Simulation summary

crystal  symmetry  method  result
Zr3In2N2  R-3m, #166  r2SCAN  calculated density 7.45 g/cm³; decomposition energy ΔEd (compound minus competing phases) 102 meV per atom; cohesive energy 5.67 eV per atom; N(EF) 0.63 per eV per atom
Sr16Hf7WO32  P2/m, #10  PBE0  calculated density 6.57 g/cm³; decomposition energy ΔEd (compound minus competing phases) 31 meV per atom
Sr5Nb2O10  C2, #5  r2SCAN  calculated density 5.19 g/cm³; decomposition energy ΔEd (compound minus competing phases) 30 meV per atom; cohesive energy 6.09 eV per atom
Nb4Fe5Ni2Si  C2/m, #12  r2SCAN  calculated density 8.28 g/cm³; decomposition energy ΔEd (compound minus competing phases) 46 meV per atom; cohesive energy 5.46 eV per atom; N(EF) 1.02 per eV per atom
NaCu31O48  R3, #146  r²SCAN+U  calculated density 6.05 g/cm³; N(EF) 0.193 per eV per atom
Hf5CO8  P-3m1, #164  r2SCAN  calculated density 11.02 g/cm³; decomposition energy ΔEd (compound minus competing phases) 129 meV per atom; cohesive energy 7.72 eV per atom
CaAg2ZrO4  P2/c  r2SCAN  calculated density 5.50 g/cm³; decomposition energy ΔEd (compound minus competing phases) 6 meV per atom; cohesive energy 5.41 eV per atom
MgAl2Se4  R-3m, #166  r²SCAN+rVV10  calculated density 3.90 g/cm³; decomposition energy ΔEd (compound minus competing phases) 23 meV per atom; cohesive energy 4.00 eV per atom
Rb4Sc3O6  P-3m1, #164  r²SCAN+rVV10  calculated density 4.37 g/cm³; decomposition energy ΔEd (compound minus competing phases) 94 meV per atom; cohesive energy 5.23 eV per atom; N(EF) 0.17 per eV per atom
Sr2ZnIrO6  I4/m, #87  r²SCAN+rVV10  calculated density 7.19 g/cm³; decomposition energy ΔEd (compound minus competing phases) -35 meV per atom; cohesive energy 5.09 eV per atom
W9FeAl  R3m  r2SCAN  calculated density 16.96 g/cm³; decomposition energy ΔEd (compound minus competing phases) 92 meV per atom; cohesive energy 7.22 eV per atom; N(EF) 0.34 per eV per atom
Pt3Ru2IrO12  Cmmm  r2SCAN  calculated density 10.07 g/cm³; decomposition energy ΔEd (compound minus competing phases) 11 meV per atom; cohesive energy 4.81 eV per atom; N(EF) 0.07 per eV per atom